Simulation summary

hcp Ru (20-21)[1-210] symmetrical tilt grain boundary containing N, interstitial, 4.18 solute atoms per nm² by LAK + Landauer transport (remark: the same calculation in r2SCAN missed its lab check on pure metals' clean boundaries; may not be converged) => additional specific resistance due to the solute 0.074 fΩ m², specific resistance 0.540 fΩ m², average reflection probability R 44.8 %, Landauer–Büttiker conductance per unit area 0.8294 ×10¹⁵ S/m²
interstitial O at the asymmetric Σ51 (1 -4 0)/(-10 -2 7) GB (48.9°) in bcc Mo, site ranked 115 of 121 from the most stable by a learned potential, 0.81 solute atoms per nm² by r²SCAN + Landauer transport (remark: this method missed its lab check on pure metals' clean boundaries) => additional specific resistance due to the solute 0.036 fΩ m², specific resistance 1.06 fΩ m², mean reflection coefficient for electrons arriving from the (1 -4 0) grain 57.2 %, mean reflection coefficient for electrons arriving from the (-10 -2 7) grain 55.1 %, Landauer–Büttiker conductance per unit area 0.5320 ×10¹⁵ S/m²
Ag in the Σ = 5 (210) symmetric tilt boundary of fcc Rh, tilt axis [001], substituting for Rh, 1.24 solute atoms per nm² by LAK + Landauer transport (remark: the same calculation in r2SCAN missed its lab check on pure metals' clean boundaries; may not be converged) => additional specific resistance due to the solute 0.046 fΩ m², specific resistance 0.347 fΩ m², average reflection probability R 45.1 %, Landauer–Büttiker conductance per unit area 1.300 ×10¹⁵ S/m²
O at the Σ27 (115)[1-10] symmetric tilt grain boundary in fcc Cu, interstitial, 3.01 solute atoms per nm² by r²SCAN + Landauer transport (remark: this method missed its lab check on pure metals' clean boundaries; may depend on the cell's size; may not be converged) => additional specific resistance due to the solute 0.239 fΩ m², specific resistance 0.360 fΩ m², average reflection probability R 28.9 %, Landauer–Büttiker conductance per unit area 0.8024 ×10¹⁵ S/m²
C in the Σ = 5 (210) symmetric tilt boundary of fcc Ir, tilt axis [001], interstitial, 6.05 solute atoms per nm² by PBEsol + SOC + Landauer transport (remark: the same calculation in r2SCAN missed its lab check on pure metals' clean boundaries; the solute changed the boundary's structure; may not be converged) => additional specific resistance due to the solute 0.396 fΩ m², specific resistance 0.893 fΩ m², average reflection probability R 63.6 %, Landauer–Büttiker conductance per unit area 0.7125 ×10¹⁵ S/m²
Σ3 (112) symmetric tilt grain boundary about the [1-10] axis in CsCl-type RuAl, with Co substituting for Ru, 4.59 solute atoms per nm² by r²SCAN + Landauer transport (remark: this method missed its lab check on pure metals' clean boundaries; the solute changed the boundary's structure; what a magnetic solute adds depends strongly on the functional; may not be converged) => additional specific resistance due to the solute 0.756 fΩ m², specific resistance 1.41 fΩ m², average reflection probability R 65.9 %, Landauer–Büttiker conductance per unit area 0.4667 ×10¹⁵ S/m²
Σ3 (111) symmetric tilt grain boundary about the [1-10] axis in CsCl-type NiAl, with S substituting for Ni, 7.04 solute atoms per nm² by LAK + Landauer transport (remark: the same calculation in r2SCAN missed its lab check on pure metals' clean boundaries; the solute changed the boundary's structure; the solute may have parted the grains; may not be converged) => additional specific resistance due to the solute 5.84 fΩ m², specific resistance 6.56 fΩ m², average reflection probability R 87.6 %, Landauer–Büttiker conductance per unit area 0.1336 ×10¹⁵ S/m²